Computed values

Calculations on a (11-20) film of CaLaPd4Ga2 (about 9 Å thick, with Ba for the outermost Ca) with v2-sregTM yield a N(E) within ~0.2 eV of E$_{F}$ of 0.596 states/eV per atom.
Calculations on a neutral P$_\text{N}$ center (site 5 of 5) in Ga$_{5}$AlN$_{5}$P (Cm) (periodic cell with 36 atoms) with DFT-r2SCAN yield an average outward relaxation of the first-neighbor shell around the defect of 0.256 angstrom and a max. displacement of host atoms of 0.279 angstrom.
With PET-MAD-S 1.6 (machine-learned potential), we obtain for stannite Cu$_{2}$ZnGeTe$_{4}$ an enthalpy of formation of -0.24 eV per atom.
Calculations on a Br$_\text{Te}$ center (next to 3 Ti) in ZrTiSe$_{2}$Te$_{2}$ (P3m1) (1 out of 8) with vdW-DF-cx yield a N(E) within ~0.4 eV of E$_{F}$ of 0.544 states/eV per atom.